Simulation summary

Calculations on the entrance complex for the Co(PF3)4 + CH4 abstraction channel of the gas-phase CoH(PF3)4 + CH3 reaction (total electron spin 1/2) with ωB97X-D3(BJ) yield a Co-H distance (bond that the reaction breaks) of 1.48 Å, a Co-H Mayer bond order (bond that the reaction breaks) of 0.65, a C-H distance (bond that the reaction forms) of 4.59 Å and a C-H Mayer bond order (bond that the reaction forms) of 0.00.